Simulation summary

At the DFT (PBEsol) level, the ordered Hf₀.₅Ti₀.₅S₂(010) surface (No. 65) (t_film = 16.8 Å) shows a surface energy per unit area of 0.3 J/m². At the DFT (PBEsol) level, the (11-20) surface of CoCu3Al2 (R-3m) (3.9 Å film) shows a surface energy per unit area of 1.2 J/m². At the r2SCAN meta-GGA level, the KHgAs(112̄0) surface (No. 194) (t_film = 9.0 Å) shows a surface energy per unit area of 0.4 J/m². At the PET-MAD-S 1.6 (machine-learned potential) level, the ordered NaMgSb₀.₅As₀.₅(110) surface (No. 51) (t_film = 4.5 Å) shows a surface energy per unit area of 0.5 J/m². At the DFT (PBE) level, the (010) surface of YSc2In2N5 (Immm) (7.0 Å film) (remark: doubtful: it includes the strain energy of another functional's geometry) shows a surface energy per unit area of 0.8 J/m². According to PET-OMat-S (machine-learned potential), the alpha-ditantalum carbide(101̄0) surface (t_film = 8.0 Å) has a surface energy per unit area of 3.2 J/m². At the PET-OMat-S (machine-learned potential) level, the Sc₅InN₆(010) surface (No. 12) (t_film = 9.7 Å) shows a surface energy per unit area of 2.5 J/m². At the DFT (PBEsol) level, the TaNb₂N₃(101̄0) surface (No. 189) (t_film = 13.4 Å) (remark: doubtful: it includes the strain energy of another functional's geometry) shows a surface energy per unit area of 2.9 J/m². According to DFT (PBEsol), the (010) surface of Ta2AsP (Imm2) (6.8 Å film) has a surface energy per unit area of 2.7 J/m². According to SevenNet-0+D3(BJ) (machine-learned potential), the KO₃Br(112̄0) surface (No. 160) (t_film = 5.9 Å) has a surface energy per unit area of 0.3 J/m². At the DFT-LDA level, the MgSb₂(100) surface (No. 11) (t_film = 9.1 Å) (remark: doubtful: it includes the strain energy of another functional's geometry) shows a surface energy per unit area of 0.6 J/m². According to r2SCAN meta-GGA, the MoAlSi(0001) surface (No. 153) (t_film = 6.6 Å) (remark: doubtful: it includes the strain energy of another functional's geometry) has a surface energy per unit area of 2.2 J/m². At the DFT (PBEsol) level, the Mn₂FeNi(110) surface (No. 99) (t_film = 3.5 Å) shows a surface energy per unit area of 3.0 J/m². According to DFT (PBEsol), the VGeSi(110) surface (No. 22) (t_film = 8.2 Å) (remark: doubtful: it includes the strain energy of another functional's geometry) has a surface energy per unit area of 2.2 J/m². At the DFT (PBEsol) level, the CoNi(101̄0) surface (No. 166) (t_film = 4.2 Å) shows a surface energy per unit area of 2.7 J/m². At the r2SCAN+D3(BJ) level, the Ga₃PAs₂(112̄0) surface (No. 156) (t_film = 7.9 Å) (remark: doubtful: it includes the strain energy of another functional's geometry) shows a surface energy per unit area of 0.9 J/m². In experiments on Ga (Cmce), the mean surface energy is 0.77 J/m² (293 K). At the DFT (PBE) level, the (010) surface of Ga (Cmce) (7.7 Å film) shows a surface energy per unit area of 0.7 J/m². According to DFT-LDA, a (100)-oriented surface of manganese monophosphide (MnP) (No. 62) (t_film = 5.1 Å) (remark: doubtful: it includes the strain energy of another functional's geometry) has a surface energy per unit area of 3.0 J/m². According to LAK, the ordered Mg₀.₅Cd₀.₅Te(112̄0) surface (No. 160) (t_film = 9.3 Å) (remark: doubtful: it includes the strain energy of another functional's geometry) has a surface energy per unit area of 0.3 J/m². According to MEAM (force field), the NiCu(110) surface (No. 129) (t_film = 5.3 Å) has a surface energy per unit area of 1.6 J/m². Measurements on Zr (α (hcp), P63/mmc) find a mean surface energy of 1.9 J/m². According to DFT (PBEsol), the α-zirconium(0001) surface (t_film = 5.2 Å) has a surface energy per unit area of 1.7 J/m². At the DFT (PBE) level, the ZrTi₂N₃(110) surface (No. 139) (t_film = 8.7 Å) (remark: doubtful: it includes the strain energy of another functional's geometry) shows a surface energy per unit area of 1.2 J/m². At the r2SCAN meta-GGA level, the (11-20) surface of HgCdSTe (P3m1) (6.6 Å film) shows a surface energy per unit area of 0.2 J/m². According to PET-MAD-S 1.6 (machine-learned potential), the CsReN₂F₂(001) surface (No. 15) (t_film = 9.2 Å) has a surface energy per unit area of 0.1 J/m².